## amorphous Al2O3 with 7.2 F per nm², B atom (bonded to 3 F, and to O of the surface) of intact adsorbed BF3, coverage 0.90 per nm²
PBEsol ΔSCF on r²SCAN+rVV10 geometries results
remark: its lab check passed, but had no case like this; one small patch, and a learned potential made the glass; the surface is metastable, as it has a lower form; a bond of the surface opens
core-level B 1s binding energy (from the vacuum level of the adsorbate-free surface, calibrated to one measured line): 201.02 eV

## Ir(111)-(2×2)-O (θ = 1/4, fcc sites), B atom (in B2H4; bonded to 2 H and B, and to O and Ir of the surface) of reacted B2H6 (split into B2H4 (on Ir and O) and 2 × H (on Ir)), coverage = 0.98/nm2
PBEsol ΔSCF on r²SCAN+rVV10 geometries results
remark: its lab check passed, but had no case like this; other products may be lower
core-level B 1s binding energy (from the Fermi level, calibrated to one measured line): 190.13 eV

## a-SiO2 (4.1 OH/nm²), B atom (bonded to 3 H, and to O of the surface) of intact adsorbed BH3, coverage = 0.69/nm2
HSE06 ΔSCF on r²SCAN+rVV10 geometries results
remark: its lab check passed, but had no case like this; one small patch, and a learned potential made the glass; the surface is metastable, as it has a lower form; at best metastable, as a reacted form is lower
core-level B 1s binding energy (from the vacuum level of the adsorbate-free surface, calibrated to one measured line): 194.46 eV